DFT results

crystal; method; remark; Em of the substitutional Ti–Rh vacancy pair along [1-10] [eV]; Em of the substitutional Ti–Rh vacancy pair along [33-2] [eV]
Ti grain-boundary diffusion in the Σ = 11 (113)[1-10] symmetric tilt GB of FCC Rh; RPBE; the same calculation in r2SCAN missed its lab check; 0.81; 1.65